clean aluminum (111) surface, ordered monolayer of the phosphonic acid C11H25O4P (R-PO(OH)2 → RPO3H* + ½ H2, R = 11-hydroxyundecyl), 4.15 molecules per nm², 2 per cell | rev-vdW-DF2 (remark: not checked against measurements) | WF of the uncoated surface 4.23 eV